Computed values

compound; symmetry; system; method; e²qQ/h of ⁷³Ge [MHz]; site spin magnetisation (Voronoi-cell integration) [electrons]
rutile GeO2; P42/mnm; nearest-neighbor Si_{Ge}–Ga_{Ge} pair, charge 0, spin 1/2, about Cs symmetry, nucleus: Ge with 6 O at 1.88 to 1.93 Å, 4.29 Å from the atom with the most spin; r²SCAN on HSE06 geometries; 13.8; -0.001